First-principles data

1. amorphous SiO2 with 4.1 OH per 100 Å² of surface, tetrakis(dimethylamido)zirconium adsorbed on a full inhibitor layer of bis(dimethylamino)dimethylsilane (bound by SiMe2(NMe2)2 + H* → SiC4H12N* + C2H7N; 2.1 per nm²), less one molecule per cell,, cell footprint 1.45 nm²: ωB97M-V//r2SCAN+rVV10 (remark: not checked against measurements; one patch of a glass that a learned potential made; the reference layer relaxed to a lower form; the slab has a lower form) molecular adsorption energy (negative if bound) -0.90 eV